The etch step *SnF + *O + HF(g) + HF(g) → *SnF-F + *O-H + HF(g) (HF splitting its H-F bond over SnF and O, with a second HF as the proton's relay) on fluorinated rutile SnO2(110), with 4.7 terminal F and 4.7 bridging F per nm² (1.29 nm² surface cell) was studied in rev-vdW-DF2//r2SCAN+rVV10 (remark: not checked against measurements; other bonds change too; sensitive to the slab's thickness; the product isn't quite the equation's), where its reaction energy from separated reactants to separated products equals 1.12 eV, its energy of the adsorbed products relative to the separated reactants equals 0.52 eV and its energy required to desorb the volatile reaction product equals 0.60 eV. Within RPBE//rev-vdW-DF2, Cl abstraction from CuCl* by Al(N(CH3)2)3* to produce Cu* and Al(N(CH3)2)3Cl* on the Al-terminated θ-CuAl2(001) slab (remark: this method puts whole depositions too far uphill; the surface itself rearranges) is found to have a reaction energy with each species adsorbed separately of 0.13 eV. Br loss from adsorbed MoO2(NH2)Br2 to give MoO2(NH2)Br* and Br* on β-Mo2N(001) with Mo/N termination was studied in RPBE//rev-vdW-DF2 (remark: this method puts whole depositions too far uphill), where its reaction energy with each species adsorbed separately equals -1.02 eV. Within RPBE//rev-vdW-DF2, the reaction Mo(CH2CHCH2)* + H* → Mo* + CH3CHCH2* on Mo(111) (remark: this method puts whole depositions too far uphill) is found to have a reaction energy with each species adsorbed separately of 0.67 eV.